Calculated properties

| Compound | Space group | Case | Method | Remark | Result |
|---|---|---|---|---|---|
| AlMn2Mo(110) surface | P4/mmm | 4.2 Å thick film | DFT (PBEsol) | doubtful | surface energy 2.31 J/m² |
| In3Sc4YN8 | C2/m | nitrogen-site oxygen (O_N) (next to 2 In, 2 Sc and 2 Y), site fraction 1/16 | SevenNet-0 (machine-learned potential) | - | substitution energy -2.28 eV |
| Pd2ZrHf3(110) surface | P4mm | 9.3 Å thick film | optB88-vdW | - | density of states within about 0.2 eV of the Fermi level 0.884 states/eV per atom |
| CaB2N3H13 | P2_1/c | nitrogen-site carbon (C_N) (site 3 of 3), site fraction 1/12 | PBEsol+D3(BJ) | - | calculated gap between filled and empty levels 1.575 eV |
| Yb4As3 | I-43d | neutral hydrogen interstitial (H_i), periodic cell with 28 atoms | r2SCAN meta-GGA | - | largest shift of a host atom 0.036 Å |
| VCs2F4(100) surface | I4/mmm | 8.5 Å thick film | r2SCAN+D3(BJ)-ATM | not the ground state | net moment 0.43 μB per atom |
| CsIF6 | R-3 | - | r2SCAN+SOC | doubtful | mean electron mass 3.88 electron masses |
| Mo4Nb5(10-10) surface | P-3m1 | 7.8 Å thick film | BEEF-vdW | - | density of states within about 0.2 eV of the Fermi level 0.929 states/eV per atom |